DFT results

At the DFT (r2SCAN) level, monoclinic Al2Ca6N (space group #12) shows a near-Fermi-level density of states (DOS, window half-width ≈ 0.2 eV) of 0.938 states/eV per atom.